First-principles data

## zinc-blende GaAs (space group F-43m), C on As's site next to Te on As's site
r2SCAN results
binding energy (positive = bound) for C_As[1-] + Te_As[1+] -> (C_As-Te_As)[0]: 0.34 eV

## bulk 2H-WS2, Cl_i diffusion, charge state -1
HSE06 results
remark: r2SCAN's barrier changed by -0.32 eV from the smaller supercell to the larger, so it may not be converged in the cell's size; r2SCAN's value in the smaller cell, where this and the later corrections are taken, differs from the larger cell's by 0.30 eV; this method missed its lab check
(0 0 1) in-plane migration barrier: 1.51 eV

## C (space group Fd-3m), Mg on C's site next to Sn on C's site
r2SCAN results
lowest obtained energy ΔE_min at 2.52 Å defect spacing and charge -2, measured from the closest-pair configuration: 0.15 eV
lowest obtained energy ΔE_min at 2.95 Å defect spacing and charge -2, measured from the closest-pair configuration: 0.02 eV
lowest obtained energy ΔE_min at 3.56 Å defect spacing and charge -2, measured from the closest-pair configuration: 0.65 eV

## (010)-oriented V3RbO8 surface (space group P21/m, monoclinic), VO-terminated, with O beneath
r2SCAN results
mean in-plane tensile surface stress: -0.4 N/m

## monoclinic HfO2 (space group P21/c), F on O's site next to S on O's site
HSE06 results
remark: F_O–S_O(+7) is lower with its parts further apart; F_O–S_O(+7) may not be converged; the host may rearrange around S_O(+6); S_O(+6) may not be converged; a level of F_O–S_O may be missing
binding energy (positive = bound) for F_O[1+] + S_O[6+] -> (F_O-S_O)[7+]: -1.08 eV

## Y3CuSnS7 (space group P63), (10-10) surface, ending in S over S and Y
r2SCAN results
mean in-plane tensile surface stress: 1.1 N/m

## (111)-oriented half-Heusler SnNiTh surface, Sn-terminated, with Ni beneath, from the bulk band edges
r2SCAN results
electron affinity χ: 4.2 eV

## (100)-oriented SrGeO3 surface (space group P21/c, monoclinic), O-terminated, with Sr beneath
r2SCAN results
outward relaxation of surface O atoms relative to the slab center: -0.06 Å